First-principles data

Calculations on heavily Zn-doped Si3Ge (P-4m2) with 6.25% substitution on the Ge sublattice (7.5×10²⁰ cm⁻³) (ordered-alloy model, periodic arrangement of neutral dopant atoms, cell size and shape as in the undoped r2SCAN bulk) with r2SCAN (remark: not checked against measurements) yield a spin-orbit correction to the Fermi level's depth below the valence band maximum of the undoped host with rigid bands at the same hole density of 0.037 eV.
Calculations on Si-doped AlSb (F-43m, 2.7×10²⁰ cm⁻³, 1.56% of Sb sites substituted) (periodically repeated neutral impurities, r2SCAN+rVV10 lattice of the pure host) with r2SCAN (remark: not checked against measurements) yield a spin-orbit correction to the Fermi level's depth below the valence band maximum of the undoped host with rigid bands at the same hole density of 0.101 eV.
Calculations on 2H-MoS2 (P63/mmc) with V on 3.12% of the Mo sites (5.8×10²⁰ cm⁻³) (bulk layered crystal, periodic array of neutral dopants, at the undoped r2SCAN+rVV10 lattice) with r2SCAN on r2SCAN+rVV10 geometries (remark: not checked against measurements) yield a spin-orbit correction to the Fermi level's depth below the valence band maximum of the undoped host with rigid bands at the same hole density of 0.000 eV.
With r2SCAN, we obtain for Ge_B-doped cubic BN (F-43m) at 6.25% B-site occupancy (5.3×10^21 cm^-3) (periodic dopants in charge state q = 0, undoped lattice parameters from r2SCAN) (remark: not checked against measurements) a shift of the Fermi level relative to the conduction band edge due to spin-orbit coupling (rigid-band undoped host, same electron count) of 0.000 eV.